Calculated properties

compound & symmetry & case & functional & remark & result & measured \\
\hline
D022 tantalum trialuminide & - & (001) biaxial strain, ε$_{∥}$ = +2%, ε$_{⊥}$ = 0 & r2SCAN meta-GGA & - & N(E) within ~0.2 eV of E$_{F}$ 0.156 states/eV per atom; ⟨v$_{F}$⟩ 3.201 10⁵ m/s; strain energy 13.79 meV/atom; average in-plane stress (tensile positive) 6.728 GPa & - \\
Sn$_{2}$SrBr$_{5}$Cl & Cm & - & r2SCAN meta-GGA & - & formation energy -1.49 eV per atom & - \\
CuZn2WAs4 & I-42m & - & MACE-MPA-0 (machine-learned potential) & - & formation energy 0.14 eV per atom & - \\
scheelite SrWO4 & I41/a & -0.8% uniaxial strain along [110] & DFT (PBEsol) & - & strain energy 0.291 meV/atom; uniaxial stress σ (positive in tension) -0.805 GPa & - \\
Ti$_{5}$Cu intermetallic & P4/mmm & - & HSE06 hybrid DFT & - & N(E) within ~0.2 eV of E$_{F}$ 0.695 states/eV per atom & - \\
KNaNb2O6 & R3m & - & r2SCAN+D3(BJ)-ATM & - & formation energy -2.77 eV per atom & - \\
VTiS$_{2}$Se$_{2}$ & P-3m1 & - & r2SCAN+D3(BJ) & - & crystallographic density D$_{x}$ 4.530 g/cc; average nearest-neighbour interatomic distance 2.452 Å; unit-cell parameter a 3.394 Å; unit cell dimension c 11.79 Å; average nearest-neighbor distance at the 6-coordinate V site 2.488 Å & - \\
Y2GaAl & Fm-3m & - & WC & - & computed band gap 0.00 eV & - \\
RbK2LaCl6 & R3 & - & DFT (PBEsol) & - & static ε$_{r}$ 5.5 & - \\
CoIrGe2 & Pmn21 & -2% uniaxial strain along [010] & r2SCAN+SOC & - & computed band gap 0.00 eV & - \\
B$_{2}$Al$_{2}$NAs$_{3}$ & C2 & - & MS1 & - & computed band gap 0.38 eV & - \\
MgCuZn$_{2}$ intermetallic & I-4m2 & - & DFT (PBEsol) & - & Θ$_{D}$ (elastic) 246.7 K & - \\
B$_{2}$NP & P-4m2 & - & r2SCAN meta-GGA & - & volume per atom 8.6 Å^3/atom & - \\
Mg$_{2}$AuRh intermetallic & P4/mmm & - & HISS+SOC & - & computed band gap 0.00 eV & - \\
In$_{2}$Sb$_{2}$Te$_{3}$SSe$_{2}$ & Pm & - & rVV10 & doubtful: the cell and its end members may not have kept one structure & excess enthalpy over a mechanical mixture of P21/m InSbS$_{2}$Se and P21/m InSbTe$_{2}$Se 24.48 meV/atom & - \\
SrAu$_{2}$Zn intermetallic & R-3m & - & optPBE-vdW & - & formation energy -0.62 eV per atom & - \\
δ′-NbN & P63/mmc & +1.5% uniaxial strain along [1-100] & r2SCAN meta-GGA & - & computed band gap 0.00 eV & unstrained NbN (δ, cubic, Fm-3m): band gap 0 eV (a metal, no gap) \\
francium palladium hydride (FrPdH) & Cmcm & - & DFT (PBEsol) & - & lowest Γ-point phonon frequency excluding acoustic modes (imaginary reported as negative) 27.24 cm⁻¹ & - \\
Ba$_{4}$ZnAu intermetallic & P4/mmm & - & DFT (PBEsol) & - & volume per atom 40.7 Å^3/atom & - \\
ZnGa2SiAs4 & I-42m & -1% biaxial strain in the (100) plane & DFT (PBEsol) & - & strain energy 1.648 meV/atom; average in-plane stress (tensile positive) -1.216 GPa & - \\
Pt$_{2}$CdZn intermetallic & Pmmm & in the unit cell of Pt$_{2}$AgZn & SCAN & - & N(E) within ~0.2 eV of E$_{F}$ 0.248 states/eV per atom; ⟨v$_{F}$⟩ 10.39 10⁵ m/s & - \\
Y$_{6}$Zn$_{4}$AlGa intermetallic & C2/m & - & SOGGA11 & - & volume per atom 24.4 Å^3/atom & - \\
Ti2W5 & R-3m & - & PET-OMAD-S (machine-learned potential) & without LO-TO splitting & highest optical phonon frequency at Γ 271 cm⁻¹ & - \\
LuTa$_{2}$Ru$_{3}$ intermetallic & P4/mmm & - & DFT (PBEsol) & - & formation energy -0.42 eV per atom & - \\
Zn$_{4}$SSe$_{3}$ & Cm & - & r2SCAN meta-GGA & - & lowest Γ-point phonon frequency excluding acoustic modes (imaginary reported as negative) 56.85 cm⁻¹ & - \\
TiZnCu$_{2}$S$_{2}$Se$_{2}$ & Fmm2 & - & PET-OMat-S+D3(BJ) (machine-learned potential) & - & formation energy -0.65 eV per atom & - \\
Ti2S2SeTe & P3m1 & on the lattice of Hf2S2SeTe & rVV10 & - & computed band gap 0.00 eV & - \\
magnesium lanthanum palladium silicide (MgLaPd$_{2}$Si) & I-4m2 & in the unit cell of MgLaPd$_{2}$Ga & DFT (PBEsol) & - & N(E) within ~0.2 eV of E$_{F}$ 0.731 states/eV per atom; ħω_p (directional average) 4.307 eV; intraband plasma frequency ω$_{p}$ (E ∥ ab) 4.670 eV; c-axis unscreened plasma energy 3.469 eV; direction-averaged ρλ 12.23 10⁻¹⁶ Ω m²; basal-plane ρλ 10.37 10⁻¹⁶ Ω m² & - \\
TiVAl$_{2}$ intermetallic & P4/mmm & - & GAM & - & basal-plane ρλ 11.14 10⁻¹⁶ Ω m²; ρλ along the c-axis 10.04 10⁻¹⁶ Ω m² & - \\
Cu$_{7}$Ag intermetallic & Fm-3m & - & HSE12s & - & bulk modulus K 110 GPa & - \\
ZrRhPdAg intermetallic & Pmmm & - & r2SCAN meta-GGA & - & N(E) within ~0.2 eV of E$_{F}$ 0.200 states/eV per atom; ⟨v$_{F}$⟩ 4.168 10⁵ m/s & - \\
CaB$_{2}$GeO$_{6}$ & R-3 & - & HSE06 hybrid DFT & - & computed lowest direct band-gap energy E$_{dir}$ 6.966 eV & - \\